According to r²SCAN+rVV10, monoclinic NpHCl5 (C2/c) has an energy above hull (E_hull) of 56 meV/atom, a crystal binding energy relative to isolated atoms of 3.66 eV/atom, a theoretical density of 3.79 g/cm^3 and an energy of formation including the spin-orbit interaction of -1.682 eV/atom.